Calculations on the (110) face of ruthenium cobalt gallium germanide (RuCoGaGe) in F-43m (4.2 Å film) with r2SCAN+rVV10 yield an E_vac − EF of 4.73 eV.

With HSE06, we obtain for the (11-20) face of magnesium platinum silicide (Mg4PtSi2) in R-3m (6.6 Å film) an E_vac − EF of 3.97 eV.

Calculations on the (100) face of Ti6RuFe intermetallic in I4/mmm (4.2 Å film) with r²SCAN yield an E_vac − EF of 4.09 eV.

With HSE06, we obtain for a thin film exposing the (110) face of Nb4Mo intermetallic (about 10 Å thick ({310} on the underlying cubic axes), with Ni for the outermost Nb) an E_vac − EF of 4.06 eV.

Calculations on the (010) face of barium germanide (Ba3Ge4) in Immm (7.5 Å film) with HSE06 yield an E_vac − EF of 3.24 eV.

With r²SCAN, we obtain for the (010) face of barium copper oxide (Ba2Cu3O5) in Immm (3.9 Å film) (remark: doubtful) an E_vac − EF of 2.45 eV.

With HISS, we obtain for a 2D form of tungsten tin sulfide (WSnS4) in Pmmn (3 layers) an E_vac − EF of 6.36 eV.

Calculations on the (10-10) face of titanium cobalt germanide (TiCoGe) in P63mc (10.3 Å film) with r²SCAN yield an E_vac − EF of 4.73 eV.

With HSE06, we obtain for a thin film exposing the (101) face of Rh5Zn intermetallic (about 10 Å thick ({331} on the underlying cubic axes), with Co for the outermost Rh) (remark: doubtful) an E_vac − EF of 4.23 eV.

Calculations on a neutral Zn vacancy in a sheet of PbZnTe2 (36-atom cell) with GGA-PBEsol (remark: doubtful) yield an E_vac − EF of 5.48 eV.

With HSE06, we obtain for the (110) surface of Mg3RhAg2 in P4/mmm (11.2 Å film) an E_vac − EF of 3.96 eV.

Calculations on the (100) face of Hf4RhPd intermetallic in Cmmm (6.9 Å film) with HSE06 yield an E_vac − EF of 3.93 eV.

Calculations on the (100) surface of SrAg2GaGe in I4mm (9.0 Å film) with HSE06 yield an E_vac − EF of 3.45 eV.

With r²SCAN, we obtain for the (010) face of TaSn2 intermetallic in Fddd (7.3 Å film) an E_vac − EF of 4.17 eV.

Calculations on the (11-20) surface of Ba2CuZn in R3m (8.9 Å film) with r²SCAN yield an E_vac − EF of 2.46 eV.

Calculations on a 2D form of vanadium sulfide (V3S2) in I4/mmm (3 layers) with rVV10 yield an E_vac − EF of 4.52 eV.